Calculations on LiAgF$_2$ (R$\bar{3}$m, No. 166) (-2% [1$\bar{1}$00] uniaxial strain) with GGA-PBE yield an average volume per atom of 12.5 A^3/atom.